Computed values

DFT-PBEsol gives Y2HfGeO7 (010) (space group No. 8) (13.9 Å film) an EA of 2.00 eV.
DFT (LDA) gives PbSnTe2 (11-20) (space group No. 166) (4.5 Å film) an EA of 3.96 eV.
Measurements on SnO2 (P42/mnm) find an electron affinity of 4.8 eV. HSE06@PBE gives rutile SnO2 (110) (10.1 Å film) an EA of 6.40 eV.
HSE06@PBE predicts that a two-dimensional (2D) nanosheet of PbSnO2 (space group No. 99) (3 layers) (remark: doubtful) has an EA of 1.62 eV.
DFT-PBE predicts that a two-dimensional (2D) nanosheet of Hf3ZrS12 has an EA of 4.86 eV.
DFT-r2SCAN gives LaBiOSe2 (101) (space group No. 129) (7.9 Å film) an EA of 4.10 eV.
Experimentally, SnO (P4/nmm) has an electron affinity of 3.8 eV (printed film about 4 nm thick, UPS). rev-vdW-DF2 predicts that a sheet of alpha-SnO (space group P4/nmm) (2 layers) has an EA of 3.55 eV.
DFT (LDA) gives a slab model of the (111) surface of Mg2Si (about 15 Å thick, with Be for the outermost Mg) an EA of 4.66 eV.
DFT-r2SCAN predicts that the (11-20) surface of Na2PtC2 (space group P-3m1) (4.5 Å film) has an EA of 1.85 eV.
DFT-PBE gives SnSiGe2 (11-20) (space group No. 156) (4.2 Å film, hydrogen-capped) an EA of 2.99 eV.
DFT-HSE06 predicts that a neutral W-on-S antisite in a sheet of WSSe (36-atom cell) (remark: doubtful) has an EA of 3.69 eV.
PBEsol+D3 predicts that CdZn3O4 (11-20) (space group No. 156) (8.4 Å film) has an EA of 4.59 eV.
DFT-PBE predicts that GaAlAs2 (11-20) (space group No. 156) (4.0 Å film) has an EA of 3.77 eV.
DFT (LDA) predicts that a two-dimensional (2D) nanosheet of BiSb3Se2Te4 (space group No. 6) (2 layers) (remark: doubtful) has an EA of 4.47 eV.
PBEsol+D3(BJ) gives a two-dimensional (2D) nanosheet of CdMgCl4 (space group No. 12) (1 layer) an EA of 3.68 eV.
DFT-PBE predicts that a two-dimensional (2D) nanosheet of WMoO6 (space group No. 31) (2 layers) has an EA of 7.06 eV.
DFT-PBE predicts that Ga2AlP3 (11-20) (space group No. 156) (5.8 Å film) has an EA of 4.99 eV.
DFT-PBE predicts that LiAgF2 (110) (space group No. 122) (5.5 Å film) has an EA of 3.87 eV.
DFT-PBEsol predicts that InAlO3 (11-20) (space group No. 160) (8.1 Å film) has an EA of 4.97 eV.
As measured, TiO2 (rutile, P42/mnm) has an electron affinity of 3.9 eV (approximate). DFT-PBEsol gives the (100) face of TiO2(B) (space group No. 12) (11.6 Å film) (remark: doubtful: the cell's symmetry or starting geometry may have kept it from a lower structure) an EA of 4.33 eV.
r2SCAN+D3(BJ) predicts that the (0001) surface of α-quartz GeO2 (space group P3221) (9.5 Å film) has an EA of 4.68 eV.
DFT-PBE predicts that Cd5S3Se2 (11-20) (space group No. 160) (8.5 Å film) has an EA of 4.36 eV.
PBE+D3(BJ) gives a two-dimensional (2D) nanosheet of WMoS4 (space group No. 51) (2 layers) an EA of 4.14 eV.
DFT-PBEsol predicts that the (010) surface of Ga2AsN (space group Cm) (16.0 Å film) has an EA of 4.15 eV.
DFT-PBEsol gives the (010) surface of CsBaI3 (space group Pnma) (5.2 Å film) an EA of 2.28 eV.
DFT (LDA) gives the (11-20) surface of NaNbO3 (space group R3c) (5.4 Å film) an EA of 2.59 eV.
As measured, ZrO2 (phase not stated) has an electron affinity of 2.07 eV. DFT (LDA) predicts that monoclinic ZrO2 (010) (space group No. 14) (7.9 Å film) has an EA of 1.85 eV.
DFT-PBE gives ScAlO3 (001) (space group No. 12) (11.5 Å film) an EA of 3.08 eV.
DFT-PBE predicts that TlAlPAs (010) (space group No. 6) (18.7 Å film) has an EA of 4.40 eV.
DFT-r2SCAN predicts that In3PAsSb (010) (space group No. 44) (6.5 Å film) has an EA of 4.52 eV.
r2SCAN+D3(BJ) gives a sheet of ThTe3 (space group P21/m) (2 layers) an EA of 4.92 eV.
WC predicts that the (100) surface of Mg4ZnO5 (space group C2/m) (4.3 Å film) has an EA of 3.62 eV.